Calculated properties

Task: estimate the B3LYP-D4/C-PCM with 12 explicit outer waters result for the [SnF₂(OH)₄]²⁻ dianion in the aqueous phase (octahedral coordination, spin singlet).
Answer: average tin–fluorine bond length 2.057 Å, average Sn–OH bond length 2.070 Å, number of hydrogen bonds accepted from the solute by outer-shell water molecules 4 and number of HOH···solute hydrogen bonds from the outer waters 10